hydroxylated monoclinic HfO2(-111), with 2.3 terminal OH, 2.3 bridging OH and 2.3 H2O per nm², recoil ejection of OH from the surface, entire OH fragment knocked perpendicularly away from the surface, initially held by 1 O–Hf bond with its O atom 0.56 Å lower than the highest atom, lateral cell area 1.31 nm², 0 K | RPBE on r2SCAN geometries (remark: not checked against measurements) | ΔE for removal of neutral OH to infinity (all atoms frozen): 5.56 eV
(2×1)-reconstructed Si(100) surface with one H per dimer atom, of which 1.7 per nm² are then replaced with I, recoil ejection of I from the surface, outermost I atom with 1 I-Si bond to the surface, recoil along the outward surface normal, 1.18 nm² cell, 0 K | RPBE on r2SCAN geometries (remark: the same calculation in r2SCAN missed its lab check on differences between elements' cohesive energies) | ΔE for removal of neutral I to infinity (all atoms frozen): 2.79 eV
initially bare Mo(110), then modified (added F: 7.2 per nm²), recoil ejection of MoF from the surface, kick along the outward normal to the group MoF as a whole with ligands that it shared with its neighbours, which has 10 Mo-Mo, 1 Mo-F and 2 F-Mo bonds to the surface and whose Mo lies 1.40 Å below the highest atom, 0.84 nm² cell at 0 K | r2SCAN+rVV10 on r2SCAN geometries (remark: the same calculation in r2SCAN missed its lab check on differences between elements' cohesive energies) | ΔE for removal of neutral MoF to infinity (all atoms frozen): 9.10 eV
clean Al(111) + 4.8 H/nm², recoil ejection of AlH from the surface, outward-normal kick to the whole AlH group, 3 Al-Al and 2 Al-H bonds to the surface, Al 1.49 Å below the highest atom, 0.83 nm² cell, 0 K | r2SCAN+rVV10 on r2SCAN geometries (remark: the same calculation in r2SCAN missed its lab check on differences between elements' cohesive energies) | ΔE for removal of neutral AlH to infinity (all atoms frozen): 3.97 eV